{"formula": "Au2 In2 Ni3", "sg": "R-3m, No. 166", "xc": "r2SCAN", "11 component of the elastic stiffness tensor in Voigt notation [GPa]": 195, "12 component of the elastic stiffness tensor in Voigt notation [GPa]": 132, "13 component of the elastic stiffness tensor in Voigt notation [GPa]": 97.2, "33 component of the elastic stiffness tensor in Voigt notation [GPa]": 184, "44 component of the elastic stiffness tensor in Voigt notation [GPa]": 21.2, "14 component of the elastic stiffness tensor in Voigt notation [GPa]": -6.5}
{"formula": "KVOCl4", "sg": "C2", "xc": "r2SCAN+rVV10", "absolute value of eQV_zz/h at the vanadium nucleus [MHz]": 2.74, "position of the highest-frequency peak in the vanadium NQR spectrum [MHz]": 0.560, "main component Vzz of the EFG tensor at O [×10²¹ V/m²]": -1.16, "(Vxx − Vyy)/Vzz at the O site": 0.51, "absolute value of eQV_zz/h at the oxygen nucleus [MHz]": 0.721, "position of the highest-frequency peak in the oxygen NQR spectrum [MHz]": 0.207}
{"formula": "Cs2 Hg2 I4 Sn1", "sg": "I4/mmm, No. 139", "xc": "r2SCAN+rVV10", "electronic density of states N(EF) with SO coupling [per eV per atom]": 0.03}
{"formula": "Ca6 O8 Ru1", "sg": "Fm-3m, No. 225", "xc": "r2SCAN", "B/G": 1.60, "longitudinal elastic wave velocity (vl) [km/s]": 7.48, "shear sound velocity [km/s]": 4.36, "mean sound velocity vm [km/s]": 4.84, "θD [K]": 598, "minimal lattice thermal conductivity (k_min) [W/m·K]": 1.6}
{"formula": "Au1 La1 Pd2", "sg": "Pmma, No. 51", "xc": "r2SCAN", "real part of the dielectric function at 633 nm": -1.1, "imaginary part of the dielectric function at 633 nm": 19}
{"formula": "Cu7P12S9Br7", "sg": "P63mc", "xc": "r2SCAN shifted to the HSE06 gap", "RI (long-wavelength limit)": 2.45, "high-frequency dielectric constant": 6.02, "589 nm refractive index": 2.64, "long-wavelength Δn": 0.179, "birefringence value (Δn) at λ = 589 nm": 0.253, "photon energy at which the direct absorption coefficient reaches 1 μm⁻¹ [eV]": 2.83}
{"formula": "C14H12CdN8S2", "sg": "P-1", "xc": "r2SCAN+rVV10", "m* of holes at 4° from the a-axis [m_0]": 19}
{"formula": "Cr1 O6 Y3", "sg": "R-3, No. 148", "xc": "r2SCAN+U", "15 component of the elastic stiffness tensor in Voigt notation [GPa]": 8.7}
{"formula": "Ba2 Cr1 Se6 Ta1", "sg": "C2/m, No. 12", "xc": "r2SCAN+rVV10", "dNN(Cr–Se) [Å]": 2.51, "dNN(Ta–Se) [Å]": 2.55, "dNN(Ba–Se) [Å]": 3.17}
{"formula": "O4 Sn1 V1", "sg": "Cmmm, No. 65", "xc": "r2SCAN+U", "magnetic moment [μ_B/atom]": 0.2}
{"formula": "Cu2 Ge2 La3 Ni2 Si2", "sg": "Immm, No. 71", "xc": "r2SCAN", "main component Vzz of the EFG tensor at Si [×10²¹ V/m²]": 0.43, "(Vxx − Vyy)/Vzz at the Si site": 0.06}
{"formula": "Cr1 Cs1 O6 Te1", "sg": "P312, No. 149", "xc": "r2SCAN", "in-plane (ab) hole effective mass [m_0]": 7.0}